Simulation summary

Calculations on the reaction N-H* + Mn(EtCp)2 → N-Mn(EtCp)* + EtCpH (Mn(EtCp)2 = bis(ethylcyclopentadienyl)manganese) on amorphous Si3N4 with 4.3 NH2 and 4.3 NH per nm² (1.16 nm² cell) with optB88-vdW//r2SCAN+rVV10 (remark: not checked against measurements; its edge-sharing tetrahedra may be unusually reactive; one patch of a glass that a learned potential made; the slab has a lower form) yield a desorption energy E_des of the gas-phase product of 0.94 eV.
With transition-state theory on HSE06-D3(BJ)//r2SCAN+rVV10, we obtain for the reaction [C4H9S]* + Hf(NMe2)4 → NMe2* + [C4H9S]Hf(NMe2)3 (Hf(NMe2)4 = tetrakis(dimethylamido)hafnium) at a full inhibitor layer of butanethiol (bound by BuSH → C4H9S* + H*; 0.8 per nm²) on pristine amorphous HfO2 (1.19 nm² cell, gas at 10 Pa) (remark: not checked against measurements; no saddle was found; one patch of a glass that a learned potential made; the products lie above the transition state; with estimated vibrations) a log10 of the reaction probability at 250 °C of -3.2.
With optB88-vdW//r2SCAN+rVV10, we obtain for HfCl4 adsorbed on a full inhibitor layer of acetic acid (bound by AcOH → C2H3O2* + ½ H2; 5.6 per nm²), less one molecule per cell, on pristine TiN(100) (1.78 nm² cell) (remark: not checked against measurements) a molecular ΔE_ads (negative for binding) of -2.05 eV.
With r2SCAN+rVV10, we obtain for the reaction Ru(tmm)(CO)3 → C7H5O3Ru* + H* (by C-H scission; Ru(tmm)(CO)3 = tricarbonyl(trimethylenemethane)ruthenium) at a full inhibitor layer of ethanol (bound by EtOH → C2H5O* + ½ H2; 6.7 per nm²) on bare W(110) surface (1.48 nm² cell) (remark: not checked against measurements; the inhibitors move aside, over an unknown barrier; the top may be a constrained point on the way into the layer) a transition-state energy relative to the separated reactants of 2.60 eV.
With transition-state theory on HSE06-D3(BJ)//r2SCAN+rVV10, we obtain for the reaction O-H* + Hf(NO3)4 → O-Hf(NO3)3* + HNO3 on wurtzite-type CoO(0001) surface with a bridging OH coverage of 5.7 nm⁻² (model of the native oxide of Co) (1.40 nm² cell, gas at 10 Pa) (remark: r2SCAN+rVV10 missed its lab check on sticking probabilities; a lower path may exist; includes a rearrangement of the surface; the adsorbed molecule has a nearly broken bond; with estimated vibrations) a log10 of the net turnover frequency in s⁻¹ at 150 °C, neglecting competing reactions of -6.0, a log10 of the net turnover frequency in s⁻¹ at 250 °C, neglecting competing reactions of -2.7, a log10 of the net turnover frequency in s⁻¹ at 350 °C, neglecting competing reactions of -0.5 and a log10 of the net turnover frequency in s⁻¹ at 450 °C, neglecting competing reactions of 1.1.
Calculations on the reaction Ge-H* + B2H6 → Ge-B2H5* + H2 on 2×1-reconstructed Ge(100) with both atoms of each dimer terminated by one H apiece (1.28 nm² cell, gas at 10 Pa) with transition-state theory on ωB97M-V//r2SCAN+rVV10 (remark: r2SCAN+rVV10 missed its lab check on sticking probabilities; a higher saddle may lie on the way; other bonds change too; the saddle may be that of another motion) yield a log10 of the net turnover frequency in s⁻¹ at 150 °C, neglecting competing reactions of -13.1, a log10 of the net turnover frequency in s⁻¹ at 250 °C, neglecting competing reactions of -10.3, a log10 of the net turnover frequency in s⁻¹ at 350 °C, neglecting competing reactions of -8.3 and a log10 of the net turnover frequency in s⁻¹ at 450 °C, neglecting competing reactions of -6.9.
Calculations on the reaction O-H* + Ru(PhEt)(Et-chd) → O-Ru(Et-chd)(PhEt·H)* (Ru(PhEt)(Et-chd) = (1-ethyl-1,4-cyclohexadiene)(ethylbenzene)ruthenium) on amorphous Si2N2O (1.7 NH2/nm², 3.4 OH/nm², 3.4 NH/nm²) (1.18 nm² cell, gas at 10 Pa) with transition-state theory on r2SCAN+rVV10 (remark: this method missed its lab check on sticking probabilities; a higher saddle may lie on the way; a lower path may exist; an unconfirmed saddle; crowded by its periodic images; from a constrained structure, not a true saddle; its edge-sharing tetrahedra may be unusually reactive; one patch of a glass that a learned potential made; the product can fall back, so it assumes a further step that takes 1 s; the slab has a lower form; with estimated vibrations) yield a log10 of the net turnover frequency in s⁻¹ at 150 °C, neglecting competing reactions of -18.3, a log10 of the net turnover frequency in s⁻¹ at 250 °C, neglecting competing reactions of -17.9, a log10 of the net turnover frequency in s⁻¹ at 350 °C, neglecting competing reactions of -17.6 and a log10 of the net turnover frequency in s⁻¹ at 450 °C, neglecting competing reactions of -17.4.
With transition-state theory on HSE06-D3(BJ)//r2SCAN+rVV10, we obtain for bis(ethylcyclopentadienyl)ruthenium adsorbed on a full inhibitor layer of (dimethylamino)trimethylsilane (bound by SiMe3(NMe2) → SiMe3(NMe2)*; 0.9 per nm²) on a-Al2O3 surface covered with fluorine at 7.2 atoms/nm² (1.11 nm² cell, gas at 10 Pa) (remark: not checked against measurements; crowded by its periodic images; one patch of a glass that a learned potential made; the slab has a lower form; with estimated vibrations) a log10 of the equilibrium fractional coverage of the molecular (non-dissociated) precursor state at 250 °C, ignoring its reactions of -3.9.
Calculations on the reaction Mo(NtBu)2(NMe2)* + H2 → MoH(NtBu)2* + HNMe2 on amorphous Ta2O5 surface with 4.7 OH groups per nm² after bis(tert-butylimido)bis(dimethylamido)molybdenum reacts with O-H* to form O-Mo(NtBu)2(NMe2)* and release dimethylamine (1.27 nm² cell, gas at 10 Pa) with transition-state theory on r2SCAN+rVV10 (remark: not checked against measurements; one patch of a glass that a learned potential made; the reference surface relaxed to a lower form; the slab has a lower form) yield a log10(k_des/s⁻¹) of the gaseous product at 250 °C of 6.2 and a log10 of the reaction probability at 250 °C of -13.4.
Calculations on the reaction Mo(CO)3(cht·H)* + H2 → MoH(CO)3(cht·H)* + H* (with that H on an atom that held the fragment) on amorphous WO3 with 4.1 OH per nm² (a model of tungsten's native oxide), carrying the product of O-H* + Mo(cht)(CO)3 → O-Mo(CO)3(cht·H)* (1.46 nm² cell, gas at 10 Pa) with transition-state theory on HSE06-D3(BJ)//r2SCAN+rVV10 (remark: not checked against measurements; a by-product's leaving isn't counted; a lower path may exist; a product has no bond to the surface, and might desorb; an unconfirmed saddle; one patch of a glass that a learned potential made; other bonds change too; the precursor's own reaction is doubtful; the product can fall back, so it assumes a further step that takes 1 s; with estimated vibrations) yield a log10 of the net turnover frequency in s⁻¹ at 150 °C, neglecting competing reactions of -11.0, a log10 of the net turnover frequency in s⁻¹ at 250 °C, neglecting competing reactions of -11.0, a log10 of the net turnover frequency in s⁻¹ at 350 °C, neglecting competing reactions of -11.1 and a log10 of the net turnover frequency in s⁻¹ at 450 °C, neglecting competing reactions of -11.2.
Calculations on the reaction Hf(NEtMe)4 → C12H31HfN4* + H* (by C-H scission; Hf(NEtMe)4 = tetrakis(ethylmethylamido)hafnium) on adsorbate-free (010) face of NiSi (Miller indices referred to the Pnma cell with b shortest) (2.26 nm² cell) with optB88-vdW//r2SCAN+rVV10 (remark: not checked against measurements; the slab has a lower form) yield a reaction energy to the adsorbed products, relative to the separated reactants of -1.78 eV.
Calculations on the reaction MoO2Cl2 → MoO2Cl* + Cl* at a full inhibitor layer of butanethiol (bound by BuSH → C4H9S* + ½ H2; 7.0 per nm²), less one molecule per cell, on bare Rh(111) surface (0.99 nm² cell) with rev-vdW-DF2//r2SCAN+rVV10 (remark: not checked against measurements; its electronic state is in doubt; r2SCAN+rVV10's magnetism here may be an artefact; the reference layer relaxed to a lower form) yield a transition-state energy relative to the separated reactants of 1.22 eV, a surface reaction barrier starting from the adsorbed state of 1.84 eV and a reaction energy to the adsorbed products, relative to the separated reactants of 1.23 eV.
With rev-vdW-DF2//r2SCAN+rVV10, we obtain for the reaction Hf(MeCp)2Me2 → Hf(MeCp)2Me* + Me* (Hf(MeCp)2Me2 = dimethylbis(methylcyclopentadienyl)hafnium) on bare Co(0001) surface (1.47 nm² cell) (remark: not checked against measurements) an energy of the adsorbed products relative to the separated reactants, with surface annealing of -1.83 eV.
With transition-state theory on r2SCAN+rVV10, we obtain for the reaction Mo(CO)6 → Mo(CO)5* + CO on hydroxylated (0001) face of hexagonal wurtzite ZnO with OH in bridging positions at 5.6 groups per nm² (1.08 nm² cell, gas at 10 Pa) (remark: this method missed its lab check on sticking probabilities; the polar slab has an unscreened field) a log10 of the net turnover frequency in s⁻¹ at 150 °C, neglecting competing reactions of -4.6, a log10 of the net turnover frequency in s⁻¹ at 250 °C, neglecting competing reactions of -3.7, a log10 of the net turnover frequency in s⁻¹ at 350 °C, neglecting competing reactions of -3.1 and a log10 of the net turnover frequency in s⁻¹ at 450 °C, neglecting competing reactions of -2.6.
With ωB97M-V//r2SCAN+rVV10, we obtain for the reaction [C6H6N]* + Ru(EtCp)2 → EtCp* + [C6H6N]Ru(EtCp) (Ru(EtCp)2 = bis(ethylcyclopentadienyl)ruthenium) at a full inhibitor layer of aniline (bound by aniline + OH* → C6H6N* + H2O; 3.3 per nm²) on hexagonal La2O3(0001) surface with a hydroxyl density of 10.0 OH/nm² (1.20 nm² cell) (remark: not checked against measurements; from a constrained structure, not a true saddle; the slab has a lower form; the surface has many forms, and lower ones may exist) a transition-state energy relative to the separated reactants of 4.92 eV and a surface reaction barrier starting from the adsorbed state of 5.84 eV.
With transition-state theory on rev-vdW-DF2//r2SCAN+rVV10 (no better than guessing on published processes), we obtain for the initial uptake of bis(ethylbenzene)molybdenum with no inhibitor on bare Mo(110) versus 4H-SiC(0001), with one H on each top Si atom (precursor at 10 Pa) (remark: this method missed its lab check on sticking probabilities; first steps on ideal surfaces, not a film's selectivity; this approach missed its lab check on selectivity; uptake on H-terminated SiC may be too low; uptake on Mo(110) may be too high) a common logarithm of the uptake-rate ratio Mo(110)/H-terminated SiC at 150 °C of 23.6, a common logarithm of the uptake-rate ratio Mo(110)/H-terminated SiC at 250 °C of 20.0 and a common logarithm of the uptake-rate ratio Mo(110)/H-terminated SiC at 350 °C of 17.5.
Calculations on the initial uptake of MoF6 with no inhibitor on TiN(111), with a full layer of NH in the places of the next N versus amorphous Si3N4 with 4.3 NH2 and 4.3 NH per nm² (precursor at 10 Pa) with transition-state theory on optB88-vdW//r2SCAN+rVV10 (no better than guessing on published processes) (remark: r2SCAN+rVV10 missed its lab check on sticking probabilities; first steps on ideal surfaces, not a film's selectivity; one patch of a glass that a learned potential made; the limits are for a further step that takes 1 s or no time; the slab has a lower form; this approach missed its lab check on selectivity; uptake on NH-covered TiN may be too high) yield a lower limit of log10 of the uptake rate on NH-covered TiN over that on Si3N4 (400 °C) of -2.1, a lower limit of log10 of the uptake rate on NH-covered TiN over that on Si3N4 (550 °C) of -2.5, a upper limit of log10 of the uptake rate on NH-covered TiN over that on Si3N4 (400 °C) of 1.8 and a upper limit of log10 of the uptake rate on NH-covered TiN over that on Si3N4 (550 °C) of 0.5.
With optB88-vdW//r2SCAN+rVV10, we obtain for Mo(CO)6 adsorbed on pristine TiC(100) (1.21 nm² cell) (remark: not checked against measurements) a molecular ΔE_ads (negative for binding) of -1.19 eV.
Calculations on the reaction [C5H14NSi]* + RuCpEt(CO)2 → Et* + [C5H14NSi]Ru(C5H5)(CO)2* (RuCpEt(CO)2 = dicarbonyl(cyclopentadienyl)(ethyl)ruthenium) at a full inhibitor layer of (dimethylamino)trimethylsilane (bound by SiMe3(NMe2) → SiC5H14N* + ½ H2; 1.9 per nm²) on bare Ru(0001) surface (1.57 nm² cell, gas at 10 Pa) with transition-state theory on r2SCAN+rVV10 (remark: not checked against measurements; from a constrained structure, not a true saddle; the final products' energy is unknown; with estimated vibrations) yield a log10 of the net turnover frequency in s⁻¹ at 150 °C, neglecting competing reactions of -36.5, a log10 of the net turnover frequency in s⁻¹ at 250 °C, neglecting competing reactions of -30.1 and a log10 of the net turnover frequency in s⁻¹ at 350 °C, neglecting competing reactions of -25.7.
With transition-state theory on r2SCAN+rVV10 (no better than guessing on published processes), we obtain for the initial uptake of Si3H8 with no inhibitor on Si(100)-(2×1), with one Cl on each dimer atom versus amorphous SiO2 with 4.1 OH per nm² (precursor at 10 Pa) (remark: this method missed its lab check on sticking probabilities; first steps on ideal surfaces, not a film's selectivity; one patch of a glass that a learned potential made; the limits are for a further step that takes 1 s or no time; the slab has a lower form; this approach missed its lab check on selectivity; uptake on Cl-terminated Si is rough) a lower bound for the base-10 logarithm of the ratio of uptake rates on Cl-passivated Si versus SiO2 at 400 °C of -4.3, a lower bound for the base-10 logarithm of the ratio of uptake rates on Cl-passivated Si versus SiO2 at 500 °C of -3.8, a lower bound for the base-10 logarithm of the ratio of uptake rates on Cl-passivated Si versus SiO2 at 600 °C of -3.4, an upper limit of log10 selectivity (ratio of uptake rates) for Cl-terminated Si over SiO2 at 400 °C of -3.1, an upper limit of log10 selectivity (ratio of uptake rates) for Cl-terminated Si over SiO2 at 500 °C of -2.6 and an upper limit of log10 selectivity (ratio of uptake rates) for Cl-terminated Si over SiO2 at 600 °C of -2.2.
Calculations on the reaction [C12H28NSi]* + HfCp(NMe2)3 → NMe2* + [C12H28NSi]Hf(C5H5)(NMe2)2* (HfCp(NMe2)3 = (cyclopentadienyl)tris(dimethylamido)hafnium) at a full inhibitor layer of (dimethylamino)dimethyl(octyl)silane (bound by SiMe2(nOct)(NMe2) → SiC12H28N* + ½ H2; 1.3 per nm²) on bare Cu(111) surface (1.48 nm² cell) with rev-vdW-DF2//r2SCAN+rVV10 (remark: not checked against measurements) yield a transition-state energy relative to the separated reactants of 1.96 eV, a surface reaction barrier starting from the adsorbed state of 2.64 eV and a reaction energy to the adsorbed products, relative to the separated reactants of 0.79 eV.
With r2SCAN+rVV10, we obtain for the reaction MoO2Cl2 → MoO2Cl* + Cl* at a full inhibitor layer of 1,3-diisopropylimidazol-2-ylidene (bound by IiPr → C9H15N2* + ½ H2; 2.0 per nm²), less one molecule per cell, on bare Mo(110) surface (1.54 nm² cell) (remark: not checked against measurements) a reaction energy to the adsorbed products, relative to the separated reactants of -5.32 eV.
With r2SCAN+rVV10, we obtain for the reaction Mo(CO)6 → Mo(CO)5* + CO on (101) face of α-cristobalite (SiO2) bearing 4.9 OCH3 groups per square nanometer (1.63 nm² cell) (remark: not checked against measurements) a reaction energy to the adsorbed products, relative to the separated reactants of 0.56 eV, a net reaction energy with reactants and products at infinite separation of 0.66 eV and a desorption energy E_des of the gas-phase product of 0.11 eV.
Calculations on the reaction pyridine → C5H4N* + H* (by C-H scission, on the surface's metal atoms) on bare TaN(100), cubic phase, distorted (1.54 nm² cell, gas at 10 Pa) with transition-state theory on r2SCAN+rVV10 (remark: this method missed its lab check on sticking probabilities; a structure isn't fully relaxed; its electronic state is in doubt; the ideal slab's distortion is peculiar to this cell) yield a log10 kr (reverse reaction, kr in s⁻¹) at 250 °C of 0.4.